Q: What does G0W0@ωB97X-D3(BJ)//ωB97X-D3(BJ) give for gaseous GeHMe3 (name: trimethylgermane) (remark: not checked against measurements)?
A: The binding energy of occupied level 6 (counted from the highest, with levels of like energy grouped) is 22.1 eV and the binding energy of occupied level 7 (counted from the highest, with levels of like energy grouped) is 23.0 eV.

Q: What does G0W0@ωB97X-D3(BJ)//ωB97X-D3(BJ) give for gaseous CHI (name: iodomethylene) (remark: not checked against measurements; a ground state's spin is unsure)?
A: The binding energy of occupied level 6 (counted from the highest, with levels of like energy grouped) is 23.6 eV.